First-principles data

GaAl2 intermetallic [#164], +2.4% biaxial strain parallel to (0001), zero out-of-plane strain by PBEsol => calculated band-gap energy 0.00 eV
Sc2S2Se [I-4m2], at 1.5 GPa by GW (G0W0@PBE) (remark: doubtful: the step to a band edge, which was taken from another method's bands, may not hold here) => calculated band-gap energy 1.47 eV
CdHgSSe [#160] by PBEsol => calculated band-gap energy 0.00 eV
ScAl5N6 [P3m1] by GW (G0W0@PBE) => calculated band-gap energy 4.52 eV
Mg2Zn3S4Se [R3m], +1.5% biaxial strain in the (0001) plane by PBEsol => calculated band-gap energy 1.70 eV
YAl2N3 [Cmc21] by PBEsol => calculated band-gap energy 2.19 eV
tungsten molybdenum sulfide WMo3S8 [#25], +2.4% (010) biaxial strain by PBE+D3(BJ) => calculated band-gap energy 0.58 eV
indium aluminum nitride In3AlN4 [#6], +1.5% (100) biaxial strain by optB88-vdW => calculated band-gap energy 0.41 eV